Simulation summary

crystal & space group & theory & maximum local moment m$_{max}$ [μB] & unsigned degree of spin polarisation at E$_{F}$ [%] \\
\hline
AsFeSn & P-3m1 & r2SCAN+rVV10 & 2.84 & 25 \\